DFT results

tetragonal In$_2$CuMnS$_4$ [I$\bar{4}$2m], Zn dopant on an In site (ZnIn), on 1 of 8 sublattice sites; PBEsol+DMFT; long-time d-shell moment in the paramagnet (maximum over sites): 4.372 μB; max. instantaneous d moment: 4.424 μB
tetragonal Co$_3$Al$_2$Si [P4/mmm], (110)-oriented surface, slab thickness = 5.9 Å; PBEsol+DMFT; long-time d-shell moment in the paramagnet (maximum over sites): 0.308 μB; max. instantaneous d moment: 1.393 μB; effective mass enhancement: 1.465